* MoRuAl4 intermetallic (Cmmm, orthorhombic), (010)-oriented surface, 8.5-Å-thick slab: r²SCAN work function Φ 3.9 eV
* CdZn3Se2Te2 (P3m1, trigonal): HSE06 calculated minimum direct band gap 0.854 eV
* KScTi2O6 (C2/c): HSE06 E_form -3.1 eV per atom
* Sc5Ga2N7 (scandium gallium nitride) (C2/m, monoclinic), neutral Ga vacancy (VGa), supercell of 42 atoms: LDA calculated widest DOS gap near the Fermi level E_F 0.939 eV, calculated HOMO-LUMO gap 0.000 eV
* Na2YAgI6 (sodium yttrium silver iodide) (R3, rhombohedral), neutral I vacancy (VI) (3-fold site), supercell of 30 atoms: r²SCAN total magnetic moment per cell 0.999 Bohr magnetons, highest spin moment of any atom 0.202 Bohr magnetons
* La4H3F9 (Cm, monoclinic): LDA (remark: doubtful: it includes the strain energy of another functional's geometry) energy of mixing ΔE_mix (reference states: LaF3 and LaH3, both in space group P63/mmc) 38.65 meV per atom
* Fr2GeP2 (Ibam), neutral Ge interstitial, 30-atom cell, from the pure elements: r2SCAN+D3(BJ)-ATM formation enthalpy 2.0 eV
* SrMgPd4Sn2 intermetallic (R-3m, rhombohedral), (11-20)-oriented surface, 9.0-Å-thick slab: r2SCAN+D3(BJ)-ATM surface energy 1.1 J m⁻²
* Sc5SiTe5 (C2/m, monoclinic): r²SCAN mean interatomic distance between scandium and its 6 nearest neighbouring atoms 2.899 Å
* Sn3Ge12Si (P3m1, trigonal), Al on the Sn site (AlSn) (site 2 of 3), 1 in every 9 substituted: LDA (remark: doubtful) total magnetic moment per cell 0.000 Bohr magnetons, highest spin moment of any atom 0.000 Bohr magnetons
* Sc4C3 (scandium carbide) (I-43d, cubic), Ti on the Sc site (TiSc), 1 in every 32 substituted: r²SCAN unit cell dimension a 7.187 Å, average of the 3 shortest interatomic distances from the doping site 2.066 Å, relative change in volume per atom -0.653 %
* Mg2HgZnSe4 (magnesium mercury zinc selenide) (I-42m, tetragonal): HSE06 calculated minimum direct band gap 2.159 eV